Calculated properties

Li2PrNpO2Se2 (space group P4mm) was studied in r2SCAN shifted to the HSE06 gap (remark: 4f levels left out), where its theoretical E_onset − Eg equals 0.27 eV, its photon energy at which the direct absorption coefficient reaches 10 μm⁻¹ equals 2.79 eV, its absorption coefficient at 589 nm from direct transitions equals 0.00 per μm and its theoretical maximum power conversion efficiency of a 0.5 μm thick solar cell from direct absorption equals 13.4 %.

Within r2SCAN+rVV10, Mo3S7Cl4 (space group P21/c) is found to have a nearest-neighbour spacing d(S–S) of 2.02 Å, a minimum molybdenum–sulfur bond distance d_min of 2.34 Å and a minimum molybdenum–chlorine bond distance d_min of 2.45 Å.

C5H16NO5P (space group P-1) was studied in r2SCAN+rVV10 shifted to the HSE06 gap, where its refractive index at 589 nm in a direction 15° from the b axis equals 1.54, its refractive index at 589 nm for light polarized at 34° to a equals 1.55 and its principal refractive index at 589 nm (axis inclined 44° to c) equals 1.56.

Rb2NaInAs2 (space group Ibam) was studied in r2SCAN+rVV10, where its energy above the convex hull equals 0.0 meV atom⁻¹, its atomization energy per atom equals 2.58 eV/atom and its density equals 4.15 g/cc.